Simulation summary

At the DFT-r2SCAN level, In diffusion along the (11-21)[1-100] symmetric tilt grain boundary in hcp Ru (remark: this method missed its lab check) shows an Em(In_Ru–V_Ru) along [11̄00] of 1.90 eV and an Em(In_Ru–V_Ru) along [112̄6̄] of 1.91 eV.